Computed values

[r2SCAN] amorphous 1:3:6 indium-gallium-zinc oxide, Zn atom (bonded to 4 O; 3.02 Å from the defect) at interstitial H (charge -1; as H on metal; nearest metals Zn at 1.6 Å, Zn at 1.7 Å, Zn at 2.7 Å, Zn at 3.0 Å and Zn at 3.0 Å) (remark: such values missed their lab check; a learned potential made the glass; usually not the lowest form at this charge; the sign means little, as η is near 1): ⁶⁷Zn NMR quadrupolar coupling parameter C_Q = -26.8 MHz, EFG tensor asymmetry = 0.94
[r2SCAN] boron at the Σ7 (321)[-111] symmetric tilt grain boundary in fcc rhodium, substituting for Rh 0.7 Å from the boundary plane, one solute atom per 0.81 nm² (remark: this method missed its lab check): energy of the segregated solute minus that of the solute on an interstitial site in bulk Rh = -0.10 eV
[transition-state theory on r²SCAN+rVV10] porous OSG (SiCOH) with CH3/Si = 2/3 (Si27C18O45H54 cell), reaction Si-CH3 + NH3 → Si-NH2 + CH4 of one molecule with one Si-CH3 bond, at one 1.84 Å bond picked for a low transition state, with the attacked Si bonded to 3 O and 1 C, and the leaving C to 3 H and 1 Si at angles of 109°, 112° and 112° to the bond (remark: not checked against measurements; the glass is a bond-switching model; may be several orders of magnitude too high; no tunnelling or back reaction): log10 of the rate constant in s⁻¹ from the pre-reaction complex at 25 °C = -25.2, common logarithm of the rate per bond in s⁻¹ at sorption equilibrium with 1 bar of gas at 25 °C = -26.9
[ωB97M-V//ωB97X-D3(BJ)] gaseous NbF2Cl2, name: dichlorodifluoroniobium: cation relaxation energy (E_relaxed − E_neutral geometry) = -0.45 eV
[B3LYP-D4/C-PCM] second intermediate in the aqueous cleavage of the Si-Si bond of SiH2(OH)-Si(OH)3 (a cluster model of silicon) by F⁻, 3 further explicit waters, etchant at 1 mol/L, associative path; at this point: with the bond broken and a new group on the center: distance between the central Si and the leaving Si = 4.255 angstrom, interatomic distance between Si and F in the new bond = 1.638 angstrom, angle subtended at the central atom by the added group and the leaving group = 100 degrees
[transition-state theory on rev-vdW-DF2//r²SCAN+rVV10] bare W(110), Mo(C6H6)2 adsorbed on a full inhibitor layer of aniline (bound by aniline → C6H6N* + ½ H2; 2.0 per nm²), 1.48 nm² cell, gas at 10 Pa (remark: not checked against measurements; a structure isn't fully relaxed; with estimated vibrations): log10 of the equilibrium fractional coverage by the intact molecule at 250 °C, ignoring reactions = -5.8
[r2SCAN] zinc-blende AlAs [F-43m], substitutional O impurity at the As site adjacent to the H interstitial, charge 0, Cs symmetry, local vibrational mode: the 5th highest of 10 found about its light atoms (remark: further local modes may be missing): ω_harm = 462 cm^-1, ¹⁸O-labelled mode wavenumber in the harmonic approximation (label replacing the ¹⁶O of the defect) = 450 cm^-1
[PBE0-D3(BJ)] the gas-phase reaction WOF4(OH2) → WOF4 + H2O: W-O bond distance to the departing ligand in the reactant complex = 2.393 angstrom, total Mayer-Wiberg bond order to the leaving ligand = 0.18, k_rel (relaxed force constant) of the bond undergoing dissociation = 62 N/m, net Bader charge on the leaving group in the reactant = 0.06 e, electronic dissociation energy to unrelaxed fragments = 83 kJ mol⁻¹
[rev-vdW-DF2] CH2CCHC* fragmentation step giving CH2C* + CHC* on an Ir(111) slab: breaking C–C bond length in the transition state = 2.09 angstrom, magnitude of the imaginary vibrational wavenumber at the saddle point, slab kept rigid = 462 cm^-1, net adsorbate charge at the transition state from Bader analysis = -0.63 e, ZPE correction to the forward barrier = -0.11 eV
[ωB97M-V//r²SCAN+rVV10] fluorinated wz-ZnO(10-10), 11.9 F nm⁻², ligand transfer F* + TiCl4 → Cl* + TiFCl3, which hands Cl to a top Zn atom (originally bonded to 4 F and 1 O), 1.34 nm² cell (remark: not checked against measurements; includes a rearrangement after desorption; the surface is metastable, as it has a lower form): energy of the desorbed gaseous product relative to its adsorbed state = -0.10 eV
[r²SCAN+rVV10//rev-vdW-DF2] formation of SiH3* and H* from SiH4* on the Co/Si-terminated CoSi(100) slab with Cl preadsorbed at an areal density of 8.5 nm⁻², 1.17 nm² cell (remark: the same calculation in rev-vdW-DF2 missed its lab check on clean surfaces' barriers; the surface itself rearranges; the energy of spin polarization is rev-vdW-DF2's; the slab's lower magnetic state isn't used): activation energy from the adsorbed reactant = 0.78 eV, reverse barrier height, Eb,rev, from products at infinite separation on the surface = 0.87 eV, transition-state energy referenced to the vapour-phase reactant = 0.59 eV
[r²SCAN + T-matrix and Boltzmann transport] zinc-blende InAs [F-43m], Al on In's site, neutral, 1e20 defects/cm³ (remark: this method missed its lab check; the host's gap nearly or wholly closes in this functional): 300 K lattice thermal conductivity with phonon MFPs boundary-limited to 20 nm = 2.91 W/m·K, 300 K lattice thermal conductivity with phonon MFPs boundary-limited to 100 nm = 6.11 W/m·K, 300 K lattice thermal conductivity with phonon MFPs boundary-limited to 1000 nm = 12.2 W/m·K
[rev-vdW-DF2//r²SCAN+rVV10] OH-covered m-HfO2(-111) (terminal hydroxyls: 2.3 nm⁻², bridging hydroxyls: 2.3 nm⁻²), reaction OH* + aniline → NHPh* + H2O, 1.31 nm² cell (remark: r2SCAN+rVV10 missed its lab check on barriers; a lower path may exist; an unconfirmed saddle): barrier height measured from the adsorbed state = 1.12 eV, apparent activation energy relative to the separated reactants = -0.35 eV
[r²SCAN with HSE06 band edges] CuAu-ordered GaAlAs2 [P-4m2], substitutional Hf impurity at the Ga site, an ordered alloy (remark: this method missed its lab check on levels): ZPL (h⁺ capture at q = 0) = 1.45 eV, lattice relaxation energy for hole capture by the 0 charge state = 0.10 eV, spectral width of the emission at room temperature (h⁺ capture, initial q = 0) = 0.17 eV
[LAK + Landauer transport] the Σ7 (21-30)[0001] symmetric tilt grain boundary in hcp Os (remark: the same calculation in r2SCAN missed its lab check): RA = 1.67 fΩ m², 1 − T̄ (T̄ = mean electron transmission probability) = 65.1 %, Landauer conductance per unit cross-sectional area = 0.3906 ×10¹⁵ S/m²
[ωB97M-V//ωB97X-D3(BJ)] the gas-phase dissociation IrO2 → IrO + O (remark: not checked against measurements; unsure, as CCSD(T) disagrees; includes a large, rough spin-orbit shift; a ground state's spin is unsure): BDE(0 K) = 5.23 eV
[r²SCAN+rVV10] 180° DW on (110) in o-Hf0.5Zr0.5O2 (Pca21), with the tetragonal pattern reversed and the polar layers in register, cations ordered in planes that alternate along a (remark: not checked against measurements): computed band gap (of a single domain, on the supercell's k-mesh) = 4.62 eV, computed band gap (with the walls, on the supercell's k-mesh) = 4.59 eV, ΔE_VBM relative to a single domain = -0.02 eV, change in conduction band minimum from the single-domain value = -0.05 eV
[PBE0-D3(BJ) on r²SCAN+rVV10 geometries] hydrogenated amorphous carbon (a-C:H) with 36% H (modelled as C96H54), one Ne atom, at one cell's lowest site, centred 2.38 Å from the nearest atom of the undisturbed glass, closest contact Ne to H 2.43 Å (remark: not checked against measurements; the glass is a bond-switching model): solution energy (relative to the free gas, negative if bound) = 0.04 eV
[r2SCAN] H interstitial in amorphous In-Ga-Zn-O (In:Ga:Zn = 3:1:1), Fermi level at the conduction band minimum, against ½H2 (remark: a learned potential made the glass; not checked against measurements; some of its traps are shallow in r2SCAN, and may ionise in a larger cell): site-to-site variation (standard deviation) of ΔHf for the defect with charge -1 = 0.34 eV
[PBEsol] Os monovacancy on the Si termination of CsCl-type OsSi(111), ideal cut, lowest-energy termination (remark: not checked against measurements; this ideal face wouldn't be stable in equilibrium): E_form^eff (T = 300 °C, vs. bulk crystal at exact stoichiometry) = 0.76 eV
[rev-vdW-DF2] Si substituting for Sc at the coincidence interface of Al3Sc(111) with two sheets of graphene, one solute atom per 0.87 nm², matched at 3:16 surface cells, rotated by 30°, graphene strained by 1.8% and 1.8% (remark: not checked against measurements; an idealized interface, with no sites tried inside the graphene; the solute relaxes over 1 Å off that site): minimum segregation energy over all sites, relative to a substitutional site in bulk Al3Sc (negative if bound) = -0.98 eV
[r²SCAN ΔSCF on r²SCAN+rVV10 geometries] dried a-SiO2 with strained, exposed Si atoms and 1.4 free OH groups per nm², N atom (bonded to 2 C and Hf, and to Si of the surface) of intact adsorbed Hf(NEtMe)4, coverage 0.69 per nm² (remark: not checked against measurements; one small patch, and a learned potential made the glass; the surface is metastable, as it has a lower form; at best metastable, as a reacted form is lower): ΔBE(N 1s) relative to N bonded to 2 C and 1 Hf in Hf(NEtMe)4(g) = 2.03 eV, initial-state N 1s CLS (ref. N bound to 2 C and Hf in TEMAH gas) = 2.60 eV, contribution of final-state effects to the N 1s XPS shift relative to nitrogen bonded to 2 C and Hf in gaseous tetrakis(ethylmethylamido)hafnium = -0.57 eV
[B3LYP-D4/C-PCM with no outer waters] [Ta(C6H4O2)2(OH)(H2O)2](aq), pentagonal bipyramidal, singlet, ligand bound by 4 phenolic O; ligand, in any protonation state: catecholate: shortest bond length from Ta to the ligand's phenolic O = 2.033 Å, longest bond length from Ta to the ligand's phenolic O = 2.061 Å, d(Ta–OH) = 1.926 angstrom, tantalum–water bond length = 2.239 angstrom
[optB88-vdW//rev-vdW-DF2] reaction Al(CH3CH(CH2)CH3)2(CH3CH(CH3)O)* → Al(CH3CH(CH2)CH3)2* + CH3CH(CH3)O* on Al-terminated γ-TiAl(110) (remark: this method puts whole depositions too far uphill): ΔE_rxn (species adsorbed separately) = 0.24 eV